First-principles data

When HfNi4S4 (space group I-42m) is calculated with PBEsol+DMFT, the maximum dynamically screened moment of a d shell in the paramagnetic state is 0.505 μ_B, the highest instantaneous on-site magnetic moment of the d electrons is 1.055 μ_B and the ratio of the quasiparticle effective mass to the band mass is 2.826.
We ran r²SCAN on C7HfNb3Ta3 (space group R3m) (under 7.5 GPa pressure) and found that its lattice parameter a is 3.155 Å, its c is 54.09 Å, its density is 11.58 g/cm3, its avg. NN distance r_NN is 2.220 Å, its minimum distance from Ta to its nearest neighbors is 2.207 Å and its distance from Ta to its farthest first-shell neighbor is 2.230 Å.